gas-phase dissociative electron attachment e⁻ + Me2SO2 → CH3SO2CH2⁻ + H, parent molecule: dimethyl sulfone / PBE0-D3(BJ)//ωB97X-D3(BJ) (remark: not checked against measurements) / 0 K thermochemical threshold energy 2.31 eV
gas-phase dissociative electron attachment e⁻ + SiHMe2Cl → SiMe2Cl⁻ + H / CCSD(T)//ωB97X-D3(BJ) (remark: not checked against measurements) / 0 K thermochemical threshold energy 2.43 eV
gas-phase negative ion formation via e⁻ + CrO3 → CrO2⁻ + O / CCSD(T)//ωB97X-D3(BJ) (remark: not checked against measurements; a large triples correction) / 0 K thermochemical threshold energy 2.44 eV
gas-phase electron-impact dissociative ionization e + MoF4(OH) → MoF4⁺ + OH + 2e / PBE0-D3(BJ)//ωB97X-D3(BJ) (remark: not checked against measurements) / 0 K thermochemical threshold energy 12.75 eV
gas-phase ion-pair formation e⁻ + SnMeCl3 → SnMeCl2⁺ + Cl⁻ + e⁻ / CCSD(T)//ωB97X-D3(BJ) (remark: not checked against measurements) / 0 K thermochemical threshold energy 8.07 eV
electron-impact dissociative attachment of IrH(CO)2 gas forming Ir(CO)2 and H⁻ / r2SCAN-D4//ωB97X-D3(BJ) (remark: not checked against measurements; includes a large, rough spin-orbit shift) / 0 K thermochemical threshold energy 2.23 eV
gas-phase electron-impact ion-pair formation e⁻ + (CuBr)2 → CuBr⁺ + CuBr⁻ + e⁻ / PBE0-D3(BJ)//ωB97X-D3(BJ) (remark: not checked against measurements) / 0 K thermochemical threshold energy 10.34 eV
gas-phase dissociative electron attachment e⁻ + Mo(MeCp) → Mo + MeCp⁻ / CCSD(T)//ωB97X-D3(BJ) (remark: not checked against measurements) / 0 K thermochemical threshold energy 0.62 eV